Calculated properties

Within r²SCAN, Hg substituting for In in YScInAl in P4mm (1 out of 8) is found to have a density of electronic states g(E) within roughly 0.4 eV on either side of the Fermi level of 0.567 states/eV per atom.
Within r²SCAN, Sr2Au2Al in Fdd2 is found to have an a-axis lattice constant of 11.08 Å, a b of 15.82 Å and a unit-cell parameter c of 6.100 Å.
Within HISS, Ir substituting for Co in CoGaGe in Pnma (1 out of 8) is found to have a density of electronic states g(E) within roughly 0.4 eV on either side of the Fermi level of 0.341 states/eV per atom.
Mg2AgAlSe4(100) in I-42m (8.9 Å thick layer) was studied in HSEsol, where its calculated smallest valence-to-conduction band gap at the same k-point equals 2.183 eV.
Within HSEsol, Ti2NbGe2(100) in P4/mbm (6.8 Å thick layer) (remark: doubtful: it includes the strain energy of another functional's geometry) is found to have a surface formation energy of 2.71 J m⁻².
Within PBEsol, Sr6HfO8 in Fm-3m is found to have a c44 of 56.50 GPa and a ν (Hill average) of 0.240.
Within rVV10, a 2D sheet of Ge4SSe2Te in Pm (number of layers: 2) (remark: doubtful) is found to have a valence band maximum below the vacuum level of 4.65 eV.
Ti substituting for Hf in HfZr3STe7 in P3m1 (1 in 4) was studied in rVV10, where its energy of substitution equals 0.40 eV.
A neutral Al vacancy (14-fold site) in Ru2NiCuAl2 in P4mm (24-atom cell) was studied in PBEsol, where its density of electronic states g(E) within roughly 0.4 eV on either side of the Fermi level equals 1.003 states/eV per atom.
AgMnSe2(11-20) in P-3m1 (5.6 Å thick layer) was studied in r²SCAN+rVV10, where its calculated electronic band gap equals 0.00 eV.
Within SCAN+rVV10, a neutral In-on-Sb antisite (site 1 of 2) in In4AsSb3 in P-1 (32-atom cell) is found to have a density of electronic states g(E) within roughly 0.4 eV on either side of the Fermi level of 0.481 states/eV per atom.
Within PBEsol, As substituting for Se (site 6 of 6) in Mg3Cd5Se8 in Pm (1 out of 16) is found to have a calculated largest gap near EF of 0.846 eV and a calculated E_LUMO − E_HOMO of 0.101 eV.
As substituting for P in V3P in Pm-3n (1 out of 8) was studied in LDA (remark: doubtful: it includes the strain energy of another functional's geometry), where its energy of substitution equals 0.89 eV.
Ta4Ru2NiPdSn4 in I-4 was studied in HSE12s, where its calculated electronic band gap equals 0.73 eV.
Hf substituting for Ti in TiNi4Cu in F-43m (1 out of 4) was studied in optB86b-vdW (remark: doubtful: it includes the strain energy of another functional's geometry), where its energy of substitution equals -0.71 eV.
Within TM, a (100) film of K2NaNbSe4 (about 12 Å thick (on the ordered crystal's own axes), with S for the outermost Se) (remark: doubtful: the cell isn't fully relaxed) is found to have a calculated smallest valence-to-conduction band gap at the same k-point of 1.833 eV.